r2SCAN run on orthorhombic AuPtSc₂ (space group Pmc2₁) finished: minimum Sc–Pt interatomic distance = 2.70 Å, minimum Sc–Au interatomic distance = 2.78 Å
r2SCAN+rVV10 run on monoclinic Sb₂Se₆Tl₃U (space group C2/m) finished: minimum Sb–Se interatomic distance = 2.88 Å, minimum U–Se interatomic distance = 2.93 Å, minimum Tl–Se interatomic distance = 3.26 Å
r2SCAN run on cubic HgK₄O₁₂Pu₃ (space group Im3̄m) finished: minimum Pu–O interatomic distance = 1.92 Å, minimum Hg–O interatomic distance = 2.34 Å, minimum K–O interatomic distance = 3.01 Å
r2SCAN run on monoclinic AsF₄KO (space group P2₁/c) finished: minimum As–F interatomic distance = 1.75 Å, minimum As–O interatomic distance = 1.79 Å, minimum K–F interatomic distance = 2.71 Å
r2SCAN+rVV10 run on triclinic C₈H₁₀Br₃Cu₂NO₂ (space group P1̄) finished: minimum H–C interatomic distance = 1.08 Å, minimum C–O interatomic distance = 1.21 Å, minimum N–C interatomic distance = 1.35 Å, shortest C–C bond length = 1.37 Å, minimum Cu–Br interatomic distance = 2.35 Å
r2SCAN run on BaPtPb3 (space group I4mm) finished: minimum Pt–Pb interatomic distance = 2.70 Å, minimum Ba–Pb interatomic distance = 3.73 Å
r2SCAN run on tetragonal Co₈LaSi₅ (space group I4/mcm) finished: shortest Co–Co bond length = 2.31 Å, minimum Co–Si interatomic distance = 2.31 Å, minimum La–Si interatomic distance = 3.18 Å
r2SCAN run on orthorhombic NaNp₂S₃ (space group Immm) finished: minimum Na–S interatomic distance = 2.84 Å, minimum Np–S interatomic distance = 2.84 Å
r2SCAN run on hexagonal Al₃Ge₂La₃Pd (space group P6̄2m) finished: minimum Pd–Al interatomic distance = 2.75 Å, minimum Al–Ge interatomic distance = 2.94 Å, minimum La–Pd interatomic distance = 3.02 Å
r2SCAN run on rhombohedral Ge₃PS₄Sc₈ (space group R3̄m) finished: minimum Sc–P interatomic distance = 2.65 Å, minimum Sc–Ge interatomic distance = 2.66 Å, minimum Sc–S interatomic distance = 2.68 Å
r2SCAN+rVV10 run on monoclinic N₂S₂Sn (space group C2/m) finished: shortest N–N bond length = 1.09 Å, minimum Sn–S interatomic distance = 2.57 Å
r2SCAN run on tetragonal CIn₂Ni₆ (space group P4/mmm) finished: minimum Ni–C interatomic distance = 1.88 Å, minimum Ni–In interatomic distance = 2.60 Å
r2SCAN run on PdPtAuZn (space group F-43m) finished: minimum Pd–Au interatomic distance = 2.71 Å, minimum Pd–Zn interatomic distance = 2.71 Å, minimum Pt–Au interatomic distance = 2.71 Å
r2SCAN run on monoclinic O₈P₂RhSr (space group C2/m) finished: minimum P–O interatomic distance = 1.51 Å, minimum Rh–O interatomic distance = 1.92 Å, minimum Sr–O interatomic distance = 2.58 Å
r2SCAN run on Pd4Zn3 (space group R-3) finished: minimum Pd–Zn interatomic distance = 2.59 Å, shortest Pd–Pd bond length = 2.65 Å
r2SCAN+rVV10 run on orthorhombic Ba₃NaO₂ (space group Cmcm) finished: minimum Ba–O interatomic distance = 2.41 Å, minimum Na–Ba interatomic distance = 4.31 Å
r2SCAN run on tetragonal InMoRh₆ (space group P4/mmm) finished: minimum Mo–Rh interatomic distance = 2.67 Å, shortest Rh–Rh bond length = 2.67 Å, minimum Rh–In interatomic distance = 2.74 Å
r2SCAN run on tetragonal Al₂GaTi₂ (space group P4/m) finished: minimum Ti–Ga interatomic distance = 2.66 Å, shortest Al–Al bond length = 2.68 Å, minimum Ga–Al interatomic distance = 2.76 Å
r2SCAN+rVV10 run on trigonal ErGdRb₂S₄ (space group P3̄m1) finished: minimum Er–S interatomic distance = 2.74 Å, minimum Gd–S interatomic distance = 2.78 Å, minimum Rb–S interatomic distance = 3.30 Å
r2SCAN+rVV10 run on Rb2PaAt6 (space group Fm-3m) finished: minimum Pa–At interatomic distance = 3.11 Å, minimum Rb–At interatomic distance = 4.27 Å
r2SCAN run on orthorhombic Ag₂F₄Li (space group Fddd) finished: minimum Li–F interatomic distance = 1.83 Å, minimum Ag–F interatomic distance = 2.18 Å
r2SCAN+rVV10 run on monoclinic MnNp₂Se₆Tl₂ (space group C2/m) finished: minimum Mn–Se interatomic distance = 2.73 Å, minimum Np–Se interatomic distance = 2.83 Å, minimum Tl–Se interatomic distance = 3.26 Å
r2SCAN+rVV10 run on triclinic C₁₈H₁₅BrO₃ (space group P1̄) finished: minimum C–H interatomic distance = 1.08 Å, minimum C–O interatomic distance = 1.20 Å, shortest C–C bond length = 1.38 Å, minimum C–Br interatomic distance = 2.03 Å
r2SCAN run on tetragonal CrFeRh₂ (space group I4/mmm) finished: minimum Cr–Rh interatomic distance = 2.62 Å, minimum Fe–Rh interatomic distance = 2.62 Å
r2SCAN+rVV10 run on orthorhombic KTe₃YZn (space group Cmcm) finished: minimum Zn–Te interatomic distance = 2.63 Å, minimum Y–Te interatomic distance = 3.07 Å, minimum K–Te interatomic distance = 3.53 Å
r2SCAN run on Rb3PtH5 (space group P4/mbm) finished: minimum Pt–H interatomic distance = 1.65 Å, minimum Rb–H interatomic distance = 2.83 Å
r2SCAN run on Ta5Cr4Rh (space group P4/mmm) finished: minimum Ta–Cr interatomic distance = 2.62 Å, minimum Ta–Rh interatomic distance = 2.76 Å
r2SCAN+U run on kröhnkite-type Na₂Mn(SO₄)₂·2H₂O finished: minimum H–O interatomic distance = 0.98 Å, minimum S–O interatomic distance = 1.46 Å, minimum Mn–O interatomic distance = 2.14 Å, minimum Na–O interatomic distance = 2.34 Å
r2SCAN run on rhombohedral Ag (space group R3̄m) finished: shortest Ag–Ag bond length = 2.90 Å
r2SCAN run on Hf4AlSi (space group I422) finished: minimum Al–Si interatomic distance = 2.61 Å, minimum Hf–Al interatomic distance = 2.84 Å
r2SCAN run on tetragonal B₂Hf₂Ru₅Si (space group P4/mbm) finished: minimum Ru–B interatomic distance = 2.20 Å, minimum Ru–Si interatomic distance = 2.55 Å, minimum Hf–B interatomic distance = 2.62 Å
r2SCAN run on orthorhombic Ba₅Pt₂Sr₃ (space group Ibam) finished: minimum Sr–Pt interatomic distance = 2.99 Å, minimum Ba–Pt interatomic distance = 3.03 Å, shortest Ba–Ba bond length = 4.31 Å